Calculations on Mn on Si's site at the perfect 60° dislocation in Si (Fd-3m) (Burgers vector 1/2⟨110⟩, line along ⟨110⟩, glide plane (111), core structure: glide set, with a 5/7 ring and its core atoms paired along the line, one defect per 15.4 Å of line) with DFT-r2SCAN yield a d$_{min}$(Mn–X) in bulk, X = any neighboring atom, charge state 0 of 2.41 Å, a Lowdin charge of Mn, bulk defect in charge state 0 of 0.85 e, a Hirshfeld moment on the Mn atom in the bulk crystal (q = 0) of 3.49 μB and a relaxation volume in the bulk, charge state 0 of 2.8 Å³.
Calculations on Ga-site Mn impurity at the Lomer edge dislocation with As core in gallium arsenide (F$\bar{4}$3m, No. 216) (Burgers vector 1/2⟨110⟩, line along ⟨110⟩, glide plane (001), core structure: 5/7 ring, one defect per 16.0 Å of line) with DFT-r2SCAN (remark: the crystal between the cell's cores is strongly sheared) yield a d$_{min}$(Mn–X) in bulk, X = any neighboring atom, charge state -1 of 2.49 Å, a Lowdin charge of Mn, bulk defect in charge state -1 of 1.06 e and a Hirshfeld moment on the Mn atom in the bulk crystal (q = -1) of 4.35 μB.
Calculations on substitutional Mn on the Ga site at a pure-edge threading dislocation (b = a) in gallium nitride (P6$_3$mc, No. 186) (Burgers vector 1/3⟨11-20⟩, line along [0001], glide plane (1-100), core structure: 8 ring, one defect per 10.4 Å of line) with DFT-r2SCAN yield a d$_{min}$(Mn–X) in bulk, X = any neighboring atom, charge state 0 of 1.92 Å, a Lowdin charge of Mn, bulk defect in charge state 0 of 1.42 e, a Hirshfeld moment on the Mn atom in the bulk crystal (q = 0) of 3.55 μB and a relaxation volume in the bulk, charge state 0 of 1.3 Å³.
Calculations on substitutional Mn on the Al site at the Al core of the undissociated 60° dislocation in aluminum arsenide (F$\bar{4}$3m, No. 216) (Burgers vector 1/2⟨110⟩, line along ⟨110⟩, glide plane (111), core structure: glide set, with a 5/7 ring and a single period, one defect per 16.1 Å of line) with DFT-r2SCAN yield a shortest interatomic distance to Mn at the core in charge state -1 of 2.55 Å, a q_Löwdin(Mn) at the dislocation core, defect charge q = -1 of 1.10 e, a Hirshfeld magnetic moment of Mn at the dislocation core in charge state -1 of 4.49 μB, a separation between the most favourable binding site and the centre of the dislocation core in charge state -1 of 3.0 Å and a Voronoi excess volume, before segregation, of its most favourable core site at charge -1 of 8.4 %.